Simulation summary

[r2SCAN] ThBi₂(100) surface in P4/nmm, 6.8 Å thick film: density of states N(E) averaged over approximately E_F ± 0.2 eV = 0.848 states/eV per atom
[optB88-vdW] MgSb₂(010) surface in P2₁/m, 10.1 Å thick film: density of states N(E) averaged over approximately E_F ± 0.2 eV = 0.245 states/eV per atom
[PBE] CuAl2-type CrSb₂(101) surface in I4/mcm, 4.3 Å thick film: density of states N(E) averaged over approximately E_F ± 0.2 eV = 0.633 states/eV per atom, spin polarization near the Fermi level = 34.92 %, maximum atom-resolved spin moment = 3.366 Bohr magnetons
[LDA] KNi₂Se₂ in I4/mmm: density of states N(E) averaged over approximately E_F ± 0.2 eV = 1.128 states/eV per atom
[PBE+D3(BJ)] SnSi(100) surface in Pmma, film thickness: 8.5 Å, termination: H: density of states N(E) averaged over approximately E_F ± 0.2 eV = 0.044 states/eV per atom
[PW91] InGaNSb(11-20) surface in R3m, 5.8 Å thick film (remark: doubtful): density of states N(E) averaged over approximately E_F ± 0.2 eV = 0.144 states/eV per atom
[LDA] rocksalt GeC(001) surface, 6.5 Å thick film (remark: doubtful): density of states N(E) averaged over approximately E_F ± 0.2 eV = 0.452 states/eV per atom
[r2SCAN+rVV10] PtCoO₂(11-20) surface in R-3m, 8.6 Å thick film: density of states N(E) averaged over approximately E_F ± 0.2 eV = 0.398 states/eV per atom
[PBE] PtNiSi₂(100) surface in Pmn2₁, 3.5 Å thick film: density of states N(E) averaged over approximately E_F ± 0.2 eV = 0.709 states/eV per atom
[PBE] Zr₂CN(11-20) surface in R-3m, 4.9 Å thick film: density of states N(E) averaged over approximately E_F ± 0.2 eV = 0.421 states/eV per atom
[PBEsol] hexagonal VSi₂: density of states N(E) averaged over approximately E_F ± 0.2 eV = 0.576 states/eV per atom
[PBE] RhAuPb₄(100) surface in I422, 10.4 Å thick film: density of states N(E) averaged over approximately E_F ± 0.2 eV = 0.544 states/eV per atom